Simulation summary

Formula  Symmetry  Method  Result
MgNi2Cu3  P6/mmm  r2SCAN meta-GGA  density of states within about 0.2 eV of the Fermi level 0.487 states/eV per atom
Zn5S2SeTe2  I-4m2  r2SCAN meta-GGA  volume 24 Å³/atom
KMgBiCl6  P312  r2SCAN meta-GGA  lowest optical phonon at the zone centre (negative if imaginary) 33.60 cm⁻¹; mean electronic relative permittivity 2.887; long-wavelength refractive index (mean over directions) 1.699; birefringence (extraordinary less ordinary index) -0.135
Ca2AlSbO6  C2/m  SevenNet-0+D3(BJ) (machine-learned potential)  volume 11 Å³/atom